Calculations on ThCo2Si2 (space group I4/mmm) with GGA-PBEsol yield an elastic stiffness constant C13 of 134.5 GPa, an elastic stiffness constant C33 of 236.3 GPa, an elastic stiffness constant C44 of 115.2 GPa, a maximum local spin moment of 0.463 μB, a νH of 0.283 and a longitudinal wave velocity of the polycrystalline aggregate of 5.573 km s⁻¹.

With GGA-PBEsol, we obtain for hexagonal HfMoN2 (space group P-6m2, #187) an elastic stiffness constant C13 of 176.1 GPa, an elastic stiffness constant C33 of 668.0 GPa, an elastic stiffness constant C44 of 194.9 GPa, a νH of 0.241, a longitudinal wave velocity of the polycrystalline aggregate of 7.009 km s⁻¹ and a polycrystalline transverse sound velocity of 4.093 km s⁻¹.